{"formula": "zinc-blende SiGe", "xc": "r²SCAN", "mixing energy relative to Ge and Si in the Fd-3m structure [meV atom⁻¹]": 22.60}
{"formula": "SbAsS3", "sg": "Pmn2_1, #31", "xc": "DFT-LDA", "directional harmonic mean hole mass ⟨1/mh*⟩⁻¹ [m0]": 1.144}
{"formula": "NbMoN2", "sg": "Pmm2, #25", "xc": "GGA-PBE", "E_form [eV/atom]": -0.7}
{"formula": "hexagonal close-packed Zn", "case": "(0001)-oriented surface, 21.6 Å thick film", "measured": "work function 4.26 eV ((0001) face, photoelectric)", "xc": "r²SCAN", "vacuum work function [eV]": 4.2}
{"formula": "Nb3Sn", "case": "(111) film, about 7 Å thick, with Zn for the outermost Sn", "xc": "GGA-PBEsol", "⟨dNN⟩ [angstrom]": 2.829, "thickness between the outermost atoms [angstrom]": 4.804, "nearest-neighbor distance between a substituted site and the rest of the film [angstrom]": 2.944}
{"formula": "HfZr2CN2", "sg": "I4mm", "case": "(110) surface, 4.6 Å film", "xc": "GGA-PBE", "surface energy per unit area [J/m2]": 1.6}
{"formula": "Al", "sg": "Fm-3m", "xc": "SCAN", "density of states within about 0.4 eV of the Fermi energy [states/eV per atom]": 0.393}
{"formula": "rutile (TiO2)", "case": "neutral Li_i center, 24-atom supercell", "xc": "GGA-PBEsol", "max. displacement of host atoms [angstrom]": 0.210}
{"formula": "TaMo3S8", "sg": "P-6m2, #187", "case": "neutral H_i center, relative to the pure elements, supercell of 36 atoms", "xc": "PET-OMat-S (machine-learned potential)", "remark": "doubtful: it includes the strain energy of another functional's geometry", "energy of formation [eV]": 0.9}
{"formula": "HfZrCN", "sg": "R3m, #160", "case": "neutral V_Hf center, relative to the pure elements, supercell of 28 atoms", "xc": "GGA-PBEsol", "energy of formation [eV]": 6.1}
{"formula": "Ti7Nb3Si6", "sg": "P-62m", "case": "Ta substituting for Ti (8-fold site), 14.3% Ta", "xc": "GGA-PBEsol", "density of states within about 0.4 eV of the Fermi energy [states/eV per atom]": 0.819}
{"formula": "elpasolite-type Cs2AgInF6", "case": "O_F center, O doping level: 8.33%", "xc": "r²SCAN", "average distance from the dopant site to its nearest neighbor [angstrom]": 2.048, "volume change per atom [%]": -3.033}